Mo substituting for La in 3R-LaCuO2 (on 1 of 13 sublattice sites) was studied in PBEsol (remark: doubtful: differences from other cells or methods may come from unequal k-meshes, smearings or other settings), where its largest local spin magnetic moment μ_spin equals 1.615 Bohr magnetons.

Within PBEsol, Y2ZnMnO6 (C2/m) is found to have a largest local spin magnetic moment μ_spin of 2.504 Bohr magnetons.